DFT results

In4AsP3 [P-43m] by r2SCAN (remark: doubtful: it includes the strain energy of another functional's geometry) -> heat of formation -0.38 eV/atom
AlB7P8 [#42] by r²SCAN+D3(BJ) -> heat of formation 0.05 eV/atom
AuZnGaAs2 [P2/m] by LDA -> heat of formation 0.11 eV/atom
Ni2GeSi [Pm] by PET-OMat-S (machine-learned potential) -> heat of formation -0.32 eV/atom
SrCdO2 [P4/mmm] by MACE-MPA-0 (machine-learned potential) -> heat of formation -1.98 eV/atom
LuW6Sn6 [P6/mmm] by PET-OMat-S (machine-learned potential) -> heat of formation 0.21 eV/atom
HfCoNiSi2 [F222], F222 order by SevenNet-0 (machine-learned potential) -> heat of formation -0.79 eV/atom
GaAlN2 [#8] by r2SCAN -> heat of formation -1.18 eV/atom
Ba2FeTaO6 [P4/mmm] by PBE (remark: not the ground state) -> heat of formation -2.63 eV/atom
MgSnO2 [#99] by SevenNet-l3i5 (machine-learned potential) (remark: doubtful: it includes the strain energy of another functional's geometry) -> heat of formation -1.75 eV/atom
PbHg2S2Se [#156] by PET-MAD-S 1.6 (machine-learned potential) -> heat of formation -0.30 eV/atom
LaNbO4 (lanthanum niobate) [#115] by r2SCAN -> heat of formation -3.12 eV/atom
Ga2NAs [#156] by PBE -> heat of formation -0.07 eV/atom
Ti3CN2 [C2/m], C2/m order by LDA (remark: doubtful: it includes the strain energy of another functional's geometry) -> heat of formation -1.75 eV/atom
KCl (potassium chloride) [#194] by PBEsol+D3 -> heat of formation -2.02 eV/atom [experimental value: KCl (Fm-3m): formation enthalpy = -436.5 kJ/mol (298 K)]
Mn2CuSi4 [Cmcm] by PBE -> heat of formation -0.14 eV/atom
Ni3Ag3Sb2 [#99] by MACE-MPA-0 (machine-learned potential) -> heat of formation 0.04 eV/atom
titanium dioxide-II [#60] by LDA (remark: doubtful: it includes the strain energy of another functional's geometry) -> heat of formation -3.37 eV/atom [experimental value: TiO2 (phase not stated): formation enthalpy = -939.7 kJ/mol (298.15 K)]
AuIn [#123], relaxed from P4/mmm by PBE -> heat of formation -0.12 eV/atom [experimental value: AuIn (phase not stated): formation enthalpy = -10.8 kcal/mol (298.15 K)]
Cd2SSe [#8] by PBE -> heat of formation -0.62 eV/atom
Sn2HfS5Se [#156] by PET-MAD-S 1.6 (machine-learned potential) (remark: doubtful: it includes the strain energy of another functional's geometry) -> heat of formation -0.93 eV/atom
La5Pb3C [#193] by LDA (remark: doubtful: it includes the strain energy of another functional's geometry) -> heat of formation -0.53 eV/atom
Ba2Cu3As2O2 [#139] by PBE (remark: doubtful: it includes the strain energy of another functional's geometry) -> heat of formation -1.04 eV/atom
ZrWGe2 [#187] by r2SCAN -> heat of formation 0.00 eV/atom